compound & space group & functional & formation energy from the elements [eV per atom] \\
\hline
Na2CaMnP2O8 & P-3m1 & GGA-PBEsol & -2.4 \\
RbK4CuAs2 & R-3m, rhombohedral & MACE-MPA-0 (machine-learned potential) & -0.3 \\